Simulation summary

amorphous In-Ga-Zn oxide (In:Ga:Zn = 2:1:1), Zn atom (bonded to 4 O; 3.92 Å from the defect) at an O vacancy holding one H (charge +1; as H on metal; the missing O was bonded to 3 In and 1 Zn; nearest metals In at 1.9 Å, In at 2.5 Å, Zn at 2.6 Å, In at 2.7 Å and In at 3.3 Å) by HSE06 on r²SCAN geometries (remark: such values missed their lab check; a learned potential made the glass; includes a lasting rearrangement of the glass) -> ⁶⁷Zn C_Q 25.3 MHz
the gas-phase ion-pair formation e⁻ + dmp → (CH3)2NCH2CH2CH⁺ (rearranged) + H⁻ + e⁻, parent molecule: 3-dimethylaminopropyl radical by ωB97M-V//ωB97X-D3(BJ) (remark: not checked against measurements) -> thermochemical onset at 0 K 8.30 eV
hydroxylated α-Al2O3(0001), with 15.3 bridging OH per nm², ordered monolayer of the aminosilane C16H21NSi (O-H* + R-SiMe2(NMe2) → O-SiMe2R* + HNMe2, R = biphenyl-4-yl), 2.56 molecules per nm², 2 per cell by BEEF-vdW on rev-vdW-DF2 geometries (remark: this kind of calculation missed its lab check; such changes were mostly too negative) -> work function change upon coating (vacuum level shift, no band bending) 0.39 eV
clean (110) surface of molybdenum in comparison with amorphous SiO2 bearing 4.1 OH per square nanometer, initial uptake of tricarbonyl(trimethylenemethane)ruthenium after the inhibitor butanal (100 Pa; a layer with a one-molecule gap in each cell wherever it stays), under 10 Pa of precursor by transition-state theory on optB88-vdW//r²SCAN+rVV10 (no better than guessing on published processes) (remark: r2SCAN+rVV10 missed its lab check on sticking probabilities; first steps on ideal surfaces, not a film's selectivity; one patch of a glass that a learned potential made; the reference surface relaxed to a lower form; the slab has a lower form; this approach missed its lab check on selectivity; uptake on Mo(110) is rough) -> log10 of the relative uptake rate on Mo(110) versus SiO2 at 150 °C -19.4